At the GGA-PBE level, MnOsScV [No. 216] (remark: doubtful) shows a density of 9.770 g cm⁻³, an average nearest-neighbor distance ⟨dNN⟩ of 2.660 Å, a lattice parameter along the a axis of 6.144 Å and a ⟨d⟩ from the Sc site to its 8 NNs of 2.660 Å.